Simulation summary

RhCoNi$_{3}$ (space group Imm2, no. 44) by PBE -> DOS near E$_{F}$ (about ±0.4 eV) 1.281 states/eV per atom, spin polarization P close to the Fermi level -48.11 %, largest local spin magnetic moment μ$_{spin}$ 1.807 μB
Bi$_{3}$Se$_{4}$ (space group R$\bar{3}$m, no. 166), P at the Se position (PSe) (6-fold site), 6.25% P by optB88-vdW (remark: doubtful) -> DOS near E$_{F}$ (about ±0.4 eV) 0.303 states/eV per atom
NbMoS4 (space group P-6m2) by LDA -> DOS near E$_{F}$ (about ±0.4 eV) 0.365 states/eV per atom
Pd$_{5}$CdSe (space group P4/mmm, no. 123) by r2SCAN -> DOS near E$_{F}$ (about ±0.4 eV) 0.336 states/eV per atom